Calculated properties

C [Fd-3m], Al on C's site next to S on C's site, charge -1, atom: Al with 3 C at 1.74 to 1.75 Å and 1 S at 1.99 Å, part of the defect
functional: r2SCAN ΔSCF
remark: such values missed their lab check, which had only other elements; one k-point can split like atoms by about 0.3 eV
Al 2p core-level binding energy shift relative to substitutional Al on the C site in charge state -1: 0.61 eV
Al 2p BE shift due to initial-state effects, relative to the Al-on-C defect at q = -1: 0.68 eV
final-state component of the Al 2p CLS (vs. Al_C with q = -1): -0.07 eV

diamond cubic Si [Fd-3m], As on Si's site next to Se on Si's site, charge 0, spin 1/2, about C3v symmetry, nucleus: Si with 4 Si at 2.36 Å, 4.46 Å from the atom with the most spin, mean of 3 alike
functional: DD-PBE0 on HSE06 geometries
remark: probably depends on the cell's size; the isotropic part lacks core polarization
²⁹Si isotropic hf coupling (A_xx + A_yy + A_zz)/3: -13.5 MHz
silicon-29 dipolar hyperfine coupling constant (A∥ − A_iso)/2: 0.06 MHz

cassiterite (tin(IV) oxide), palladium on the tin site (Pd_Sn), charge -1, spin 1/2, about C2h symmetry, nucleus: Sn with 6 O at 2.05 to 2.08 Å, 3.69 Å from the atom with the most spin, mean of 4 alike
functional: HSE06
net unpaired spin inside the atomic Voronoi polyhedron: 0.001 electrons
s-orbital spin population in the atom's PAW sphere: 0.001 electrons

amorphous oxide of Ga and Zn in the atomic ratio 1:5, defect-free
functional: HSE06 ΔSCF on r2SCAN geometries
remark: such values missed their lab check; a learned potential made the glass
sample-averaged shift in mean BE(O 1s) − BE(Ga 2p) from crystalline β-Ga2O3, 7 quenched samples: -0.21 eV
lowest of 7 quenched samples, change in the mean E_B(O 1s) − E_B(Ga 2p) relative to crystalline β-Ga2O3: -0.35 eV
change in mean BE difference (O 1s minus Ga 2p) relative to crystalline β-Ga2O3, upper extreme of 7 quenched samples: -0.06 eV
1σ variation of the shift in mean ΔBE(O 1s − Ga 2p) across 7 quenched models: 0.09 eV
change in the mean O 1s − Zn 2p binding-energy difference relative to crystalline ZnO, mean over 7 quenched samples: -0.29 eV
Δ⟨BE(O 1s) − BE(Zn 2p)⟩ vs crystalline ZnO, min over 7 quenched samples: -0.41 eV

wurtzite AlN [P63mc], B on Al's site next to S on N's site, charge 0, spin 1/2, about Cs symmetry, nucleus: S with 3 Al at 2.18 to 2.21 Å, part of the defect, 2.52 Å from the atom with the most spin
functional: HSE06
remark: this charge is never the stable one
C_Q(³³S): 6.54 MHz
η_Q: 0.24
net unpaired spin inside the atomic Voronoi polyhedron: 0.015 electrons
atomic p spin population ρ_p (PAW sphere): -0.001 electrons
atomic d spin population ρ_d (PAW sphere): 0.004 electrons

Ir (iridium) [Fm-3m], [001]-oriented step edge on the (110) face, obtained from the unreconstructed stepped (430) surface with single-layer steps and 9.5 Å terraces
functional: RPBE on rescaled PBEsol geometries
remark: rough, as it depends on the slab's thickness; such dipoles came out smaller than the few measured ones
electric dipole moment of one repeat length of step (positive for work function change ΔΦ < 0): 0.011 D

first transition state in the aqueous cleavage of the Si-N bond of SiCl(OH)2-NHSiH3 (a cluster model of nitride with leftover Cl) by two HF, 3 further explicit waters, etchant at 1 mol/L, its parts already together, associative path; at this point: Si-F forms and 2 H transfers
functional: B3LYP-D4/C-PCM
internuclear distance of the scissile Si–N bond to the leaving group: 1.704 Å
magnitude of the imaginary wavenumber: 179 cm⁻¹
forming Si–F bond distance: 2.240 Å
bond angle between the attacking and departing groups: 80 degrees

nitrided SiO2 on 4H-SiC(11-20), C atom (bonded to 1 H at 1.11 Å and 3 Si at 1.92 to 1.93 Å; bonded to the added H; 2.3 Å into the 4H-SiC from the interface) at interstitial H (charge +1; 3.3 Å into the 4H-SiC from the interface) in a stack
functional: HSE06 ΔSCF
remark: atoms' shifts narrowly missed their lab check; one small model of the interface
shift in the carbon 1s core-electron binding energy from its mean inside the pristine 4H-SiC: 1.67 eV

one additional He atom incorporated in an amorphous Ta2N matrix, average over simulation cells
functional: r2SCAN on a learned potential's geometries
remark: one hop may have a higher saddle; a learned potential made the glass
mean hop length along the easiest spanning path: 2.4 Å

interstitially incorporated N2 molecule in amorphous indium-zinc oxide (In:Zn molar ratio of 1:5), mean over sites beside voids
functional: DD-PBE0
remark: a learned potential made the glass; not checked against measurements; a lower hop is often missed; one hop doesn't show how mobile it is
minimum energy barrier for one N2 hop to another site at charge 0: 1.55 eV

Au (gold) [Fm-3m], Hf substituting for Au at the (111) coherent twin boundary
functional: r2SCAN (VASP)
remark: not checked against measurements
segregation energy at the site closest to the fault plane (negative = bound): 0.040 eV
segregation energy at the lowest-energy site near the fault (negative = bound): -0.008 eV

the reaction N2O* → NO* + N* on Rh(111) precovered with 1.9 (EtCp) per nm², 1.57 nm² cell
functional: harmonic transition-state theory on r2SCAN+rVV10//rev-vdW-DF2
remark: the same calculation in rev-vdW-DF2 missed its lab check on clean surfaces' barriers; the slab's lower magnetic state isn't used
200 °C forward rate constant, log10(k/s⁻¹): 6.7
300 °C forward rate constant, log10(k/s⁻¹): 7.8
400 °C forward rate constant, log10(k/s⁻¹): 8.6
base-10 logarithm of the per-site reverse rate constant in s⁻¹ at 300 °C and unit coverages: -7.8
log10(reaction probability per collision from the gas) at 300 °C, site blocking by the layer ignored: -0.1

amorphous Cu50Ta50 with one Cu atom replaced by In, mean value over the sites sampled
functional: RPBE on r2SCAN geometries
remark: not checked against measurements; a learned potential made the glass; only 2 sites gave a value
substitutional energy with respect to bulk indium and bulk copper: 0.72 eV

single silver adatom supported on monolayer HfS2 in the 1T phase
functional: transition-state theory on HSE06//r2SCAN+rVV10 with r2SCAN+rVV10's prefactor
remark: the same calculation in r2SCAN+rVV10 missed its lab check on barriers; the program warned about an electronic state; may depend on the cell and k-mesh
jump rate per path along the easiest diffusion direction at 25 °C: 7.4e+09 s⁻¹
jump rate per path along the easiest diffusion direction at 100 °C: 2.1e+10 s⁻¹

one tin atom adsorbed on the bare (0001) face of β-phase Si3N4
functional: transition-state theory on PBEsol with r2SCAN+rVV10's prefactor
remark: the same calculation in r2SCAN+rVV10 missed its lab check on barriers; the surface is metastable, as it has a lower form
jump rate per path along the easiest diffusion direction at 25 °C: 0.0091 s⁻¹
jump rate per path along the easiest diffusion direction at 100 °C: 7.2 s⁻¹
jump rate per path along the easiest diffusion direction at 250 °C: 14000 s⁻¹
jump rate per path along the easiest diffusion direction at 400 °C: 970000 s⁻¹

α-cristobalite SiO2(101) with 4.9 single silanols per nm², band of the O-H stretch of weakly hydrogen-bonded OH bonded to Si (2 modes per cell) at the reacting site before the step O-HfCl3* + H2O2 → O-HfCl2(OOH)* + HCl (earlier: HfCl4 binds at O-H and loses Cl as HCl), 1.6 nm² cell
functional: rev-vdW-DF2
remark: not checked against measurements
infrared band strength per cell for out-of-plane polarisation: 75 km/mol

gas-phase ligand-exchange reaction RhCl(CO)2 + GeH4 → RhH(CO)2 + GeH3Cl
functional: r2SCAN-D4//ωB97X-D3(BJ)
remark: not checked against measurements
enthalpy of the singlet transition state for step 1 of 2 relative to the separated reactants at 298 K: -73.9 kJ/mol

an O vacancy near the interface of amorphous HfO2 on amorphous Al2O3, 5.0 Å into the amorphous Al2O3 from interface 1
functional: r²SCAN
remark: one site in one model; a metastable level in HSE06; the defect moves or rebonds away from this site; includes a wider rearrangement of the stack; an unsure charge correction; a lower structure may be missing; the same calculation in HSE06 missed its lab check
ε(+2/+1) − E_VBM, a-HfO2: 3.83 eV

amorphous InGaZnO_x (In/Ga/Zn molar ratio 1/2/1), O atom (bonded to 1 In and 2 Ga; 2.64 Å from the defect) at an O vacancy holding two H (charge 0; as two H on metals; the missing O was bonded to 2 In, 1 Ga and 1 Zn; nearest metals Zn at 2.1 Å, In at 2.2 Å, Ga at 2.3 Å, In at 2.4 Å and In at 3.3 Å)
functional: LAK on r2SCAN geometries
remark: such values missed their lab check; a learned potential made the glass
C_Q(¹⁷O): 5.11 MHz

attack of two HF on the Si-C bond of Si(OH)2F-CH2SiH3 (cluster model for SiC or SiCO) in water, reactants plus 3 explicit H2O, preformed etchant complex conc. 1 M, associative mechanism
functional: ωB97M-V/C-PCM//B3LYP-D4
remark: this method missed its lab check
Gibbs free energy of the reactant complex relative to the separated reactants at 25 °C: 26.7 kJ/mol
Gibbs free energy change at 25 °C from the separated reactants to transition state 1 (Si-F bond-forming step): 61.7 kJ/mol
G_rel of the 1st intermediate (adduct, T = 25 °C, referenced to separated reactants): 39.4 kJ/mol
ΔG‡ of TS2 measured from the separated reactants at 25 °C (Si–F formation with 3 H transfers): 105.5 kJ/mol
ΔG(IM2) relative to isolated reactants (adduct, T = 25 °C): 24.3 kJ/mol
relative Gibbs free energy G_rel of TS3 versus separated reactants, Si-C bond breaking and H transfer, 25 °C: 143.5 kJ/mol

an extra Be atom in amorphous Ti38B25N37, relaxed from the largest voids, mean over sites
functional: r²SCAN
remark: this method missed its lab check; a learned potential made the glass; some hops end in hardly any well; single hops understate the barrier to diffusion
single-hop diffusion barrier, easiest hop: 1.17 eV
saddle-point energy of the lowest-barrier hop relative to bulk Be: 0.90 eV

aqueous-phase Si–N bond breaking by HF in silicon nitride modeled by the Si(NH2)2(OH)-NHSiH3 cluster, no added explicit water, 1 mol L⁻¹ etchant, associative reaction path
functional: ωB97M-V/C-PCM//B3LYP-D4
remark: this method missed its lab check; probably overstates the barrier, as another protonated group would leave first; ωB97M-V's Si-N barriers are far below those from measured etch rates
ΔG‡(25 °C, largest rise from reactants or any earlier minimum): 122.9 kJ/mol
lg(k/s⁻¹) per bond from Eyring theory at 25 °C and c(etchant) = 1 mol/L: -8.7

B diffusion along the coincidence interface of Ru(0001) with Si-terminated 3C-SiC(111), surface cell ratio 4:3, misorientation 30°, ε1 = 1.4% and ε2 = 1.4% in SiC
functional: RPBE
remark: the same calculation in r2SCAN missed its lab check; an idealized interface
E_m(B_i) along [2-1-10]: 1.98 eV
E_m(B_i) along [01-10]: 1.98 eV

cleavage of the Si–Si bond in the Si cluster model SiH(SiH3)2-SiH3 by aqueous HF2⁻, associative pathway, 2 additional explicit waters, etchant concentration 1 mol/L
functional: ωB97M-V/SMD//B3LYP-D4
remark: this method missed its lab check
electronic energy of the post-reaction complex with respect to the separated reactants: -100.4 kJ/mol